the gas-phase dissociative ionization e⁻ + TaO(OMe)3 → TaO(OMe)2⁺ + OCH3 + 2 e⁻
functional: B2GP-PLYP-D3(BJ)//ωB97X-D3(BJ)
remark: not checked against measurements
thermodynamic threshold energy at 0 K: 12.18 eV

porous organosilica glass (SiCOH) with Me/Si = 2/3 (simulation cell: Si$_{27}$C$_{18}$O$_{45}$H$_{54}$), reaction Si-O + HCl → Si-Cl + H-O of one molecule with one Si-O bond, at one 1.63 Å bond picked for a low product, with the attacked Si bonded to 3 O and 1 C, and the leaving O to 2 Si at an angle of 151° to the bond
functional: r²SCAN+rVV10
remark: the glass is a bond-switching model; rough, as the saddle's unstable mode wasn't resolved
zero-point energy correction to the transition-state energy relative to the free gas and the empty glass: 0.12 eV

zinc-blende Si$_{0.5}$Ge$_{0.5}$ (space group F$\bar{4}$3m, No. 216), Zn at an interstitial site, an ordered alloy, net spin 1 μB at charge +1 and 0 μB at charge 0
functional: DFT-HSE06
donor level (+1/0) above E$_{v}$: 0.55 eV
donor level (+1/0) below E$_{c}$: 0.55 eV

4H-SiC, Sb at the C position, 4H polytype, hexagonal (h) C site, charge +1, no free-carrier scattering, 1e20 defects/cm³
functional: r²SCAN + T-matrix and Boltzmann transport
remark: this method missed its lab check on dopants that give free carriers
average inverse relaxation time for phonon-defect scattering at 2 THz (mass term only): 1.4 ns⁻¹
average inverse relaxation time for phonon-defect scattering at 3 THz (mass term only): 12 ns⁻¹
average inverse relaxation time for phonon-defect scattering at 4 THz (mass term only): 88 ns⁻¹
average inverse relaxation time for phonon-defect scattering at 6 THz (mass term only): 300 ns⁻¹
average inverse relaxation time for phonon-defect scattering at 8 THz (mass term only): 78 ns⁻¹
average inverse relaxation time for phonon-defect scattering at 12 THz (mass term only): 76 ns⁻¹

bare monoclinic ZrO2(-111), surface Zr atom (bonded to 6 O and 2 H, and to B of the adsorbate; 1.3 Å below the adsorbate-free surface's top heavy atom) beside reacted B2H6 (rearranged), coverage 0.75 per nm²
functional: PBEsol ΔSCF on r²SCAN+rVV10 geometries
remark: its lab check passed, but had no case like this; other products may be lower; less sure for a transition metal in a compound
Zr 3d5/2 BE shift from the substrate signal: 0.04 eV

bilayer of a-SiO$_{2}$ on top of a-InGaZnO$_{4}$, O atom (bonded to 1 H at 0.97 Å, 1 Zn at 2.13 Å and 2 In at 2.25 to 2.29 Å; bonded to the added H; 2.4 Å into the amorphous InGaZnO4 from the interface) at a Ga vacancy with added H (charge 0; 2.8 Å into the amorphous InGaZnO4 from the interface) in a stack
functional: DFT-HSE06
remark: one small model of the interface; includes a wider rearrangement of the stack
q_O (IAO, ground state): -0.85 e

gas-phase dissociative ionization e⁻ + SiI(NMe2) → Si(NMe2)⁺ + I + 2 e⁻
functional: r²SCAN-D4//ωB97X-D3(BJ)
remark: not checked against measurements
thermodynamic threshold energy at 0 K: 9.58 eV

electron-induced dipolar dissociation of gaseous FNO into O⁻ and NF⁺
functional: ωB97M-V//ωB97X-D3(BJ)
remark: not checked against measurements
thermodynamic threshold energy at 0 K: 16.50 eV

polar orthorhombic (Pca21) ZrO$_{2}$ with Ti on 6.25% of the cation sites, (001) film at -3% biaxial strain, one quasi-random Zr30Ti2O64 cell, single domain, axis 1 the long one and 3 along the polarization as counted from fluorite
functional: r²SCAN+rVV10
remark: not checked against measurements; functionals disagree widely
out-of-plane d$_{33}$,f of a substrate-clamped film: -1.27 pm/V

gas-phase reaction Mo(CO)5 + Si(OH)(NH2)3 → MoH(OSi(NH2)3)(CO)5, second reactant: a molecular model of a silanol on nitride; surface modeled: silicon nitride
functional: transition-state theory with Eckart tunneling on PBE0-D3(BJ)//ωB97X-D3(BJ)
remark: not checked against measurements; the pair has a much lower bound form, so the molecule may stay on the site instead
base-10 logarithm of the limiting high-pressure rate constant k$_{∞}$ in cm³ molecule⁻¹ s⁻¹ at 100 °C: -27.0
base-10 logarithm of the limiting high-pressure rate constant k$_{∞}$ in cm³ molecule⁻¹ s⁻¹ at 200 °C: -24.6
base-10 logarithm of the limiting high-pressure rate constant k$_{∞}$ in cm³ molecule⁻¹ s⁻¹ at 300 °C: -23.0
base-10 logarithm of the limiting high-pressure rate constant k$_{∞}$ in cm³ molecule⁻¹ s⁻¹ at 400 °C: -21.9

ZrO$_{2}$:Sc,Ta (3.12 and 3.12 cat%, respectively) in the monoclinic P21/c phase, stress-free, one quasi-random Zr30ScTaO64 cell
functional: r²SCAN+rVV10
beta angle of the monoclinic unit cell: 99.2 °
unit-cell volume per cation site: 34.90 Å³

isolated Cu adatom on Ru(0001) with 25% Mn in the top layer
functional: DFT-PBEsol
remark: the added element's arrangement is assumed
minimum adatom–Mn distance at the TS of the lowest-barrier hop: 2.36 Å
saddle-point height over the outermost atom of the clean surface, lowest-energy hopping path: 1.85 Å
Bader charge in the transition state (TS) of the easiest hop: -0.01 e
abs(μ$_{spin}$) on the adatom (Hirshfeld, easiest-hop saddle): 0.06 μB